First-principles data

According to r²SCAN, L10 NbIr has a magnetic moment per atom of 0.00 μB per atom.

According to r²SCAN, NpAl₃ (Pm3̄m, no. 221) has a magnetic moment per atom of 0.00 μB per atom.

At the HSE level, YSc₇O₁₂ (C2/c, no. 15) shows a magnetic moment per atom of 0.00 μB per atom.

According to r2SCAN+rVV10, MgBeS₂ (I4̄2d, no. 122) has a magnetic moment per atom of 0.00 μB per atom.